r²SCAN gives α-dicobalt silicide (600 K) a frequency below which heat is carried (50%) of 98 cm-1 and a frequency below which heat is carried (90%) of 238 cm-1.